Calculated properties

Q: What does LDA give for ScNiCoGe (F-43m) (P = 15 GPa)?
A: The volume per atom is 12 Å³/atom.

Task: estimate the PET-OMAD-S (machine-learned potential) result for BiSbTe2Se2 (Cm) (P = 1.5 GPa).
Answer: volume per atom 28 Å³/atom